Task: estimate the r²SCAN+rVV10 result for a 2D SnGeSeTe sheet with the SnS prototype structure, Ge and Se on the upper face and Sn and Te on the lower face (uniform polarization reversal at fixed lattice) (remark: not checked against measurements; the gap closes away from the polar form, so it's sensitive to the k-mesh).
Answer: barrier to polarisation reversal 340.57 meV per 4-atom cell

Q: What does GGA-PBEsol give for an SnS-type monolayer of PbSnSe2 (Sn and Se above, Pb and Se below) (uniform polarization reversal at fixed lattice) (remark: not checked against measurements)?
A: The barrier to polarisation reversal is 0.20 meV per 4-atom cell.